DD-PBE0 predicts that interstitial H in amorphous InGaZnO4 of low density (5.24 g/cm³) (168-atom sample no. 7, Fermi level at the conduction band minimum, against ½H2) (remark: a learned potential made the glass; not checked against measurements) has a formation energy of the most favorable site in the +1 charge state of -0.27 eV and a formation energy E_f at the most favorable site for charge -1, with the -1 state restricted to the hydride of -0.15 eV.